Compound & Space group & System & Theory & Result \\
\hline
Ta$_4$NbC$_5$ & I4/mmm & - & PET-OMAD-S (machine-learned potential) & bulk modulus K 301 GPa \\
Au$_4$SnSb & R3 & at 8 GPa & PET-MAD-S 1.6 (machine-learned potential) & mean atomic volume 19.2 Å³ per atom \\